Calculated properties

| Compound | Symmetry | Functional | Remark | Result |
|---|---|---|---|---|
| AlKGe | P6̄m2 | r²SCAN+rVV10 | doubtful | hole effective mass mh* harmonically averaged over directions 0.438 mₑ |
| AlCuSTe | I2₁2₁2₁ | r2SCAN meta-GGA | - | hole effective mass mh* harmonically averaged over directions 0.416 mₑ |
| Sc₃Cu₃SeS₅ | P31m | r2SCAN meta-GGA | doubtful | hole effective mass mh* harmonically averaged over directions 0.596 mₑ |
| HfNa₂SO₆ | R3̄ | HISS+SOC | doubtful | hole effective mass mh* harmonically averaged over directions 1.758 mₑ |
| Li₆Br₂ICl₃ | P1 | r²SCAN+D3(BJ) | doubtful | hole effective mass mh* harmonically averaged over directions 2.059 mₑ |
| CdMg₂P₂ | P3m1 | r2SCAN meta-GGA | - | hole effective mass mh* harmonically averaged over directions 0.335 mₑ |
| ordered CdS₀.₂Se₀.₈ | I4̄ | BEEF-vdW | - | hole effective mass mh* harmonically averaged over directions 0.179 mₑ |
| Mg4GeSe3S2 | Cm | r2SCAN meta-GGA | - | hole effective mass mh* harmonically averaged over directions 0.194 mₑ; highest zone-center phonon frequency of the computed cell 264.6 cm^-1; E_mix (ref. Mg₄GeS₅ and Mg₄GeSe₅, both I4) 10.00 meV per atom |
| PbSbO2I | P21/m | mBEEF | doubtful | hole effective mass mh* harmonically averaged over directions 1.369 mₑ |
| NaCsAsH | P3m1 | AK13 | doubtful | hole effective mass mh* harmonically averaged over directions 2.549 mₑ |
| CsRbAg2S2 | P4mm | PBEsol+D4 | - | hole effective mass mh* harmonically averaged over directions 0.775 mₑ; Hill-averaged shear modulus GH 14.83 GPa; Hill-averaged Young's modulus 38.26 GPa; elastic stiffness c11 59.89 GPa; elastic stiffness c12 14.19 GPa |
| ZnAgKSeS | P1̄ | r2SCAN meta-GGA | - | hole effective mass mh* harmonically averaged over directions 0.616 mₑ |
| B₂PN | I4̄2d | DFT (PBEsol) | - | hole effective mass mh* harmonically averaged over directions 0.775 mₑ; Hill-averaged shear modulus GH 225.2 GPa; Hill-averaged Young's modulus 516.3 GPa; elastic stiffness c11 494.3 GPa; elastic stiffness c12 117.1 GPa |
| BiYO₄ | C2/c | r2SCAN meta-GGA | doubtful: two programs disagree under PBEsol | hole effective mass mh* harmonically averaged over directions 3.307 mₑ |
| ScKTeSe | P1 | TM | - | hole effective mass mh* harmonically averaged over directions 0.368 mₑ; E_mix (ref. KScSe₂ and KScTe₂, both R3̄m) 17.26 meV per atom |
| Mg3NCl2I | Pm | HSE06 hybrid DFT | doubtful | hole effective mass mh* harmonically averaged over directions 0.654 mₑ |
| Fr2Se3 | Cmc21 | rMS-RPBEl | - | hole effective mass mh* harmonically averaged over directions 4.435 mₑ |
| ordered Al₂Se₁.₅S₁.₅ | Cm | PBEsol+D3 | doubtful | hole effective mass mh* harmonically averaged over directions 0.647 mₑ |
| ordered Ba₀.₂₅Sr₀.₇₅S | P4/mmm | DFT (PBEsol) | - | hole effective mass mh* harmonically averaged over directions 0.501 mₑ; Hill-averaged shear modulus GH 31.51 GPa; Hill-averaged Young's modulus 78.39 GPa; elastic stiffness c11 90.33 GPa; elastic stiffness c12 44.33 GPa |
| Cs2SnCl5Br | I4mm | PBEsol+D3 | doubtful | hole effective mass mh* harmonically averaged over directions 1.240 mₑ |
| CsRbLiRhBr6 | P3m1 | WC | doubtful | hole effective mass mh* harmonically averaged over directions 2.486 mₑ |
| BiBaNa | F4̄3m | DFT (PBEsol) | doubtful | hole effective mass mh* harmonically averaged over directions 0.899 mₑ |
| AlNaTe₂ | P4̄m2 | DFT (PBEsol) | - | hole effective mass mh* harmonically averaged over directions 0.818 mₑ; elastic stiffness c11 56.76 GPa; elastic stiffness c12 8.02 GPa; elastic stiffness c13 19.80 GPa; elastic stiffness c33 48.05 GPa |
| AlB₃P₂As₂ | Cmm2 | LAK | - | hole effective mass mh* harmonically averaged over directions 0.267 mₑ |
| Ga₃PAsSb | Imm2 | DFT (PBEsol) | doubtful: the gap is so narrow that the bands may be inverted | hole effective mass mh* harmonically averaged over directions 0.066 mₑ |
| Ag₂Cs₄PAs | Amm2 | optB88-vdW | - | hole effective mass mh* harmonically averaged over directions 1.041 mₑ |
| ZnCu₂SiSe₂Te₂ | Fmm2 | SCAN | - | hole effective mass mh* harmonically averaged over directions 0.199 mₑ |
| ZnCdAl2As2O2 | P21 | BLYP | - | hole effective mass mh* harmonically averaged over directions 0.626 mₑ |
| CuCa₂O₂I | R3̄m | LDA+U | - | hole effective mass mh* harmonically averaged over directions 0.492 mₑ |
| AlTlSSe | Pm | r²SCAN+D3(BJ) | - | hole effective mass mh* harmonically averaged over directions 0.295 mₑ |
| Cd₂Pb₃S₂Se₃ | R3m | r²SCAN+rVV10 | - | hole effective mass mh* harmonically averaged over directions 0.501 mₑ |
| AuAgK₆O₂ | P6̄m2 | mTASK | doubtful | hole effective mass mh* harmonically averaged over directions 6.251 mₑ |